Calculated properties

HSE06 predicts that Ir substituting for Pt (next to 8 Pt and 4 V) in V2Pt3 [I4/mmm] (1 in 15) has a density of states within about 0.4 eV of the Fermi level of 0.492 states/eV per atom.
r2SCAN gives TaTi2SiC4 [P3m1] a density of states within about 0.4 eV of the Fermi level of 0.229 states/eV per atom.
r2SCAN gives SrAl [Cmcm] a density of states within about 0.4 eV of the Fermi level of 0.702 states/eV per atom.
HSEsol gives a neutral Ni-on-Co antisite defect (NiCo) (next to 4 B, 3 Co, 5 Fe and 3 Ni) in Fe3Co4NiB4 [Cmm2] (periodic cell with 36 atoms) a density of states within about 0.4 eV of the Fermi level of 0.234 states/eV per atom, a spin polarisation near the Fermi level of -3.19 %, a net spin moment of the cell of 42.3 μB and a largest spin moment on one atom of 2.956 μB.
r2SCAN predicts that Ni substituting for Ge in Hf5Ge3 [P63/mcm] (1 in 12) has a density of states within about 0.4 eV of the Fermi level of 0.509 states/eV per atom.
PBEsol gives a neutral Ga monovacancy (VGa) (site 2 of 3) in ZrCu6Ga6 [C2/m] (periodic cell with 26 atoms) a density of states within about 0.4 eV of the Fermi level of 0.332 states/eV per atom.
r2SCAN predicts that Sc substituting for Al in NiAl2O4 [I41/amd] (1 in 8) (remark: doubtful: the cell isn't fully relaxed) has a density of states within about 0.4 eV of the Fermi level of 0.006 states/eV per atom, a net spin moment of the cell of 8 μB and a largest spin moment on one atom of 1.724 μB.
r2SCAN predicts that a Na-for-Ta substitution (NaTa) in rock-salt tantalum(IV) carbide (substituted fraction x = 1/27) has a density of states within about 0.4 eV of the Fermi level of 0.264 states/eV per atom.
MS-PBEl predicts that a neutral Ta-on-Rh antisite (next to 12 Rh) in TaRh7 [Fm-3m] (32-atom cell) has a density of states within about 0.4 eV of the Fermi level of 0.940 states/eV per atom.
HSE06 predicts that a neutral Ir monovacancy (VIr) (4-fold site) in Y4Ir7Ge6 [Im-3m] (periodic cell with 34 atoms) has a density of states within about 0.4 eV of the Fermi level of 0.288 states/eV per atom.
OFR2 predicts that a Mg-for-Ag substitution (MgAg) in Au2Ag [Fddd] (substituted fraction x = 1/8) has a density of states within about 0.4 eV of the Fermi level of 0.297 states/eV per atom.
PBEsol predicts that a Mg-for-Hf substitution (MgHf) in Hf2Ge [I4/mcm] (substituted fraction x = 1/16) has a density of states within about 0.4 eV of the Fermi level of 0.551 states/eV per atom.
r2SCAN+rVV10 gives CaY2Cu2Al7 [R-3m] a density of states within about 0.4 eV of the Fermi level of 0.364 states/eV per atom.
mTASK predicts that a neutral Mg monovacancy (VMg) (next to 4 Mg and 4 Sc) in Mg2ScZn [F-43m] (periodic cell with 32 atoms) has a density of states within about 0.4 eV of the Fermi level of 0.358 states/eV per atom.
r2SCAN gives an Al-for-Si substitution (AlSi) in KEuSiS4 [P21/m] (substituted fraction x = 1/4) a density of states within about 0.4 eV of the Fermi level of 0.464 states/eV per atom, a spin polarisation near the Fermi level of 91.15 % and a largest spin moment on one atom of 6.298 μB.
SOGGA gives a neutral Pd self-interstitial (Pd_i) in Pd7SnSb2 [I4/mmm] (periodic cell with 30 atoms) a density of states within about 0.4 eV of the Fermi level of 0.386 states/eV per atom.
r2SCAN+D3(BJ)-ATM+SOC gives a Ta-for-Sr substitution (TaSr) (site 1 of 2) in Sr3SbO6 [R-3] (substituted fraction x = 1/12) a density of states within about 0.4 eV of the Fermi level of 0.426 states/eV per atom.
r2SCAN gives a Sc-for-Nb substitution (ScNb) in NbPt6In [P4/mmm] (substituted fraction x = 1/4) a density of states within about 0.4 eV of the Fermi level of 0.401 states/eV per atom.
rev-vdW-DF2 predicts that a Sb-for-Nb substitution (SbNb) in Zr3NbTe8 [R-3m] (substituted fraction x = 1/4) has a density of states within about 0.4 eV of the Fermi level of 0.442 states/eV per atom.
SG4 predicts that Ge substituting for Sn (site 2 of 2) in AgSn4Sb5 [I4/mmm] (1 in 20) (remark: doubtful: the cells may differ in a second way, such as a distortion that only some of them made, so their differences needn't come from the stated change) has a density of states within about 0.4 eV of the Fermi level of 0.495 states/eV per atom.
LDA predicts that a N-for-Ge substitution (NGe) (site 2 of 7) in SnGe11 [R3] (substituted fraction x = 1/44) has a density of states within about 0.4 eV of the Fermi level of 0.116 states/eV per atom.
r2SCAN gives a neutral F vacancy in Cs2HgF6 [Fm-3m] (36-atom cell) a density of states within about 0.4 eV of the Fermi level of 0.590 states/eV per atom.
BEEF-vdW predicts that a neutral Zr vacancy (site 3 of 3) in HfZr5N6 [P-6m2] (48-atom cell) has a density of states within about 0.4 eV of the Fermi level of 0.269 states/eV per atom.
PBEsol predicts that Pd substituting for Au in A15 Zr3Au [Pm-3n] (1 in 8) has a density of states within about 0.4 eV of the Fermi level of 1.054 states/eV per atom.
PBEsol predicts that a neutral Au vacancy in Au2InGa2 [P63/mmc] (30-atom cell) has a density of states within about 0.4 eV of the Fermi level of 0.362 states/eV per atom.
HSE06 gives Co3CuAl4 [P2/m] a density of states within about 0.4 eV of the Fermi level of 0.277 states/eV per atom.
r2SCAN predicts that a Nb-for-Au substitution (NbAu) in A15 Ta3Au [Pm-3n] (substituted fraction x = 1/8) has a density of states within about 0.4 eV of the Fermi level of 0.977 states/eV per atom.
HSE12 predicts that Hf2NbS3Te3 [P3m1] has a density of states within about 0.4 eV of the Fermi level of 0.313 states/eV per atom.
r2SCAN+rVV10+SOC gives SnZrNb2S8 [P3m1] a density of states within about 0.4 eV of the Fermi level of 0.342 states/eV per atom.
PBEsol predicts that a neutral Mg-on-Ag antisite defect (MgAg) in BaMgAgGa [R3m] (periodic cell with 32 atoms) has a density of states within about 0.4 eV of the Fermi level of 0.662 states/eV per atom.
HSE12s gives a neutral Zr-on-Sc antisite in ScZrZn2 [Fm-3m] (32-atom cell) a density of states within about 0.4 eV of the Fermi level of 0.597 states/eV per atom.
LDA predicts that a neutral Ca monovacancy (VCa) in CaGa3Al [I4mm] (periodic cell with 25 atoms) has a density of states within about 0.4 eV of the Fermi level of 0.294 states/eV per atom.